compound  case  functional  remark  (+4/+3) defect level above E$_{V}$ of β-Ga$_{2}$O$_{3}$ [eV]
C on O's site near the interface of amorphous Al2O3 on β-Ga2O3(-201)  3.4 Å into the β-Ga2O3 from interface 1  TASK  one site in one model; a metastable level in HSE06; includes a wider rearrangement of the stack; an unsure charge correction; its depth differs with its charge; the same calculation in HSE06 missed its lab check  2.29